Simulation summary

Crystal	Space group	System	Theory	Remark	Result
orthorhombic Fe<sub>2</sub>GePt<sub>5</sub>	Pbam	-	HSE12s	-	DOS within ~0.4 eV of E<sub>F</sub> 0.174 states/eV per atom; largest atomic spin magnetic moment 3.635 μ_B
trigonal Ag<sub>2</sub>Co<sub>3</sub>	P3m1	point defect Ni<sub>Co</sub> (site 5 of 6), 16.7% Ni substitution	HSE06	doubtful: the run may have ended in a false, metastable or unconverged electronic or spin state	DOS within ~0.4 eV of E<sub>F</sub> 0.272 states/eV per atom; spin polarization near E<sub>F</sub> -19.93 %
tetragonal Ga<sub>3</sub>InLa<sub>2</sub>Ni<sub>4</sub>	P-4m2	point defect Ni<sub>Ga</sub> (q = 0) (4-fold site), supercell of 30 atoms	MS1	-	DOS within ~0.4 eV of E<sub>F</sub> 0.760 states/eV per atom
cubic CuInNi<sub>4</sub>	F-43m	-	TASK	not the ground state; doubtful	DOS within ~0.4 eV of E<sub>F</sub> 0.886 states/eV per atom